Within PET-OMAD-S (machine-learned potential), Sn3As2SeS5 (P1, No. 1) ((010)-plane biaxial strain: -1%) is found to have an elastic strain energy of 0.620 meV/atom and a ⟨σ∥⟩ (tension positive) of -0.413 GPa.
Within AM05, zinc tin antimonide (I-42d, No. 122) ((001)-plane biaxial strain: +1.2%) is found to have an elastic strain energy of 1.680 meV/atom and a ⟨σ∥⟩ (tension positive) of 0.763 GPa.